GGA-PBEsol gives a (10-10) film of ZnTe (ca. 7 Å thick, outermost tellurium exchanged for selenium) an electron affinity of 3.89 eV.
PBE+D3(BJ) gives the (10-10) surface of PbCdS2 (R-3m) (4.6 Å film) an electron affinity of 3.73 eV.
GGA-PBEsol predicts that InSb(001) (Pa-3, No. 205) (t_film = 11.9 Å) has an electron affinity of 4.25 eV. In the lab, InSb (F-43m) shows an electron affinity of 4.59 eV (300 K).
GGA-PBEsol predicts that the (111) surface plane of cuprite (Cu2O) (t_film = 7.3 Å) has an electron affinity of 4.26 eV. As measured, Cu2O (cuprite, Pn-3m) has an electron affinity of 3.3 eV (approximate).
PBEsol+D3(BJ) predicts that wurtzite ZnO(10-10) (P63mc, No. 186) (t_film = 5.6 Å) has an electron affinity of 4.37 eV. When the (10-10) surface of ZnO (P63mc) is measured, the electron affinity is 4.6 eV (single crystal, (10-10) face, sputtered and annealed, extrapolated to time zero after annealing, ARUPS).
HSE06@PBE predicts that ordered GaP0.5As0.5(11-20) (P3m1, No. 156) (t_film = 3.9 Å) has an electron affinity of 3.50 eV.
r²SCAN+rVV10 gives 2H-InCuO2(11-20) (t_film = 8.4 Å) an electron affinity of 4.05 eV.
GGA-PBE gives cubic Li3Sb(110) (t_film = 11.5 Å) an electron affinity of 3.07 eV. When Li3Sb (hexagonal, P63/mmc) is measured, the electron affinity is 2.9 eV (n-type photocathode).
GGA-PBEsol predicts that cubic InN(110) (t_film = 8.8 Å) has an electron affinity of 4.82 eV. Experimentally, InN (P63mc) has an electron affinity of 5.8 eV (approximate).
HSE06@PBE gives a sheet of 3R-MoSSe (R3m, No. 160) (2L) (remark: doubtful) an electron affinity of 4.53 eV.
GGA-PBE gives wurtzite SiC(11-20) (9.2 Å slab, dangling bonds saturated with H) an electron affinity of 2.25 eV.
HSE06@PBE gives a sheet of SnO2 (P-3m1, No. 164) (2L) an electron affinity of 5.84 eV. When SnO2 (phase not stated) is measured, the electron affinity is 4.3 eV (conduction band minimum relative to vacuum).
r²SCAN gives AlScO3(11-20) (R-3, No. 148) (t_film = 5.0 Å) an electron affinity of 2.40 eV.
PBE+D3(BJ) gives a sheet of SnSSe (P3m1, No. 156) (3L) (remark: doubtful) an electron affinity of 5.02 eV.
PBE+D3 gives a sheet of BiSb3Te6 (Cm, No. 8) (2L) an electron affinity of 4.18 eV.
PBE+D3(BJ) predicts that a (11-20) film of AlGaPSb (thickness: approx. 8 Å, indexing: ordered cell, substitution: N for outermost Sb) has an electron affinity of 3.95 eV.
SCAN gives the (100) surface of rutile-type ZrO2 (P42/mnm) (9.8 Å film) an electron affinity of 3.56 eV. In experiments on ZrO2 (phase not stated), the electron affinity is 2.4 eV.
LDA gives a sheet of SnSO4 (Pnma, No. 62) (1-layer) an electron affinity of 3.79 eV.
GGA-PBE gives AlScYN3(11-20) (P3m1, No. 156) (t_film = 4.7 Å) an electron affinity of 2.74 eV.
rev-vdW-DF2 predicts that a sheet of H2CdO2 (P-3m1, No. 164) (3L) has an electron affinity of 2.70 eV.
GGA-PBE predicts that Ag2O3(010) (Fdd2, No. 43) (t_film = 6.5 Å) has an electron affinity of 6.48 eV.
PBE+U gives the (100) surface of InCu3O2 (P2) (4.6 Å film) an electron affinity of 3.40 eV.
PBE+D3(BJ) gives Al5PAs3Sb(010) (Imm2, No. 44) (t_film = 4.1 Å) an electron affinity of 3.59 eV.
LDA predicts that a sheet of SnGeSeS has an electron affinity of 4.24 eV.